First-principles data

SnSi2O6 (C2/c) by r2SCAN → E_form -2.6 eV/atom
Ni8SnP24 (Pm-3) by r2SCAN → shear elastic modulus 74 GPa, elastic modulus (E) 186 GPa
La2SiC (I-42d) by HSE06 → calculated energy gap 0.0 eV
AgAl3AsPS2 (Pmc21), carriers: holes by HSE06 → mh* in the lightest direction (HSE06) 0.24 m_0, largest eigenvalue of the HSE06 hole effective mass tensor 5.96 m_0, assured valence-band density of states effective mass at the HSE06 level 1.08 m_0, hole Fermi surface complexity factor (HSE06) 2.3, assured valence-band Fermi surface complexity factor Nv*K* from HSE06 2.3, minimum vertical separation between the two highest valence bands near the VBM (HSE06) 0.05 eV
Ga2KRbO4 (I-4) by HSE06 → E_form -1.9 eV/atom
Zn4Se3Cl2 (P21) by HSE06 → calculated minimum direct energy gap 2.63 eV
Zn2Ac2O5 (Pnma), element: O, temperature: 1200, vacancies: 2 by PET-MAD corrected by r2SCAN+U, by classical dynamics → base-10 logarithm of the oxygen tracer diffusivity D* (or its upper bound) at 1200 K and 2% vacancies on the O sublattice, by MD using a DFT-corrected machine-learning potential -6.41 cm²/s, log₁₀ of the 1200 K O ionic conductivity σ (O vacancy fraction 2%, may be an upper limit) -0.59 log₁₀ of S/cm
MgAs2O6 (P42/mnm) by r2SCAN+rVV10 → E_form -1.7 eV/atom
ZnSbSe2S (P-3m1) by r2SCAN+rVV10 → ρ 5.16 g/cc, cohesive energy Ec 3.02 eV/atom, Fermi-level density of states 0.292 per eV per atom
CdCu2SiS4 (Pnma) by r2SCAN+rVV10 → calculated energy gap 1.3 eV [expt.: CdCu2SiS4 (wurtz-stannite, Pmn21): band gap 2.45 eV (300 K, indirect)]
Cd5W2V5Ti2 (P4/mmm) by r2SCAN → largest atomic magnetic moment 0.67 μ_B, magnetization 0.00 T, abs(P(EF)) 0.00 %, FM stabilisation energy against the most favourable competing order -5 meV per magnetic atom
MoTeO6 (P21) by r2SCAN+rVV10 → ρ 5.46 g/cc, formation energy ΔEcp relative to the most competing phases 46 meV/atom, cohesive energy Ec 4.69 eV/atom